We ran MACE-MPA-0 (machine-learned potential) on CdO6PbTe [P312] and found that its volume is 14 Å³/atom.
We ran TM on AsAuLa [P6_3/mmc] and found that its formation energy is -1.0 eV/atom.
We ran DFT (PBEsol) on diindium sulfide (In2S) [P-3m1] (remark: without LO-TO splitting) and found that its highest zone-center phonon frequency is 135 cm-1.
When Al2Co [Fm-3m] is calculated with DFT (r2SCAN), the volume is 15 Å³/atom.
We ran r²SCAN+rVV10 on r-boron nitride (+3% uniaxial strain parallel to [11-20]) and found that its lowest optical phonon at the zone centre (negative if imaginary) is 764.9 cm⁻¹.
We ran DFT (PBEsol) on Y2C3N6 [C2/m] and found that its lowest optical phonon at the zone centre (negative if imaginary) is 108.9 cm⁻¹, its mean electronic relative permittivity is 4.645, its mean lattice thermal conductivity at 300 K is 9.291 W/(m K), its mean lattice thermal conductivity at 300 K with a single isotope of each element is 9.294 W/(m K) and its long-wavelength refractive index (mean over directions) is 2.155.
We ran hybrid DFT (HSE06) on niobium monoselenide (NbSe) [P-6m2] and found that its calculated band gap is 0.0 eV.
When AuKNa2S2 [Pnnm] is calculated with N12, the mean electron effective mass is 0.80 m_e.
When BaLi2MgO8V2 [P-3] is calculated with PET-OMAD-S (machine-learned potential), the bulk modulus is 81 GPa.
We ran DFT (r2SCAN) on Ag2Cl6PbSr [R-3] (-0.75% uniaxial strain parallel to [1-100]) and found that its energy relative to the unstrained cell is 0.091 meV/atom and its uniaxial stress, positive in tension is -0.132 GPa.
When O6Pb3Sn [R-3] (under 3 GPa) is calculated with DFT (LDA), the calculated band gap is 1.0 eV.
When AlLuO7Si2 [C2] is calculated with DFT (r2SCAN), the mean electron effective mass is 0.47 m_e.